compound & case & method & remark & lower bound on the orders of magnitude by which uptake is faster on Pt(111) than on SiO$_{2}$ at 150 °C & lower bound on the orders of magnitude by which uptake is faster on Pt(111) than on SiO$_{2}$ at 250 °C & lower bound on the orders of magnitude by which uptake is faster on Pt(111) than on SiO$_{2}$ at 350 °C & upper estimate of log10 of the uptake rate on Pt(111) relative to SiO$_{2}$ at 150 °C & upper estimate of log10 of the uptake rate on Pt(111) relative to SiO$_{2}$ at 250 °C & upper estimate of log10 of the uptake rate on Pt(111) relative to SiO$_{2}$ at 350 °C \\
\hline
bare Pt(111) versus amorphous SiO2 with 4.1 OH per nm² & initial uptake of tricarbonyl(trimethylenemethane)ruthenium after the inhibitor butanethiol (100 Pa; a layer with a one-molecule gap in each cell wherever it stays), precursor at 10 Pa & transition-state theory on rev-vdW-DF2//r2SCAN+rVV10 (no better than guessing on published processes) & this method missed its lab check on sticking probabilities; first steps on ideal surfaces, not a film's selectivity; one patch of a glass that a learned potential made; the limits are for a further step that takes 1 s or no time; the reference surface relaxed to a lower form; the slab has a lower form; this approach missed its lab check on selectivity; uptake on Pt(111) is rough & -8.1 & -6.8 & -5.8 & -1.6 & 0.9 & 2.7 \\